Calculated properties

| Formula | System | Theory | Remark | Isotropic ⁶⁹Ga hyperfine coupling a [MHz] | Axial ⁶⁹Ga hyperfine coupling b (A∥ = a + 2b) [MHz] |
|---|---|---|---|---|---|
| hexagonal GaN | B(Ga)–Li(Ga) center, charge -1, spin 1/2, about C1 symmetry, nucleus: Ga with 4 N at 1.93 to 2.01 Å, 2.01 Å from the atom with the most spin | DD-PBE0 on HSE06 geometries | the isotropic part lacks core polarization | -90.4 | -0.97 |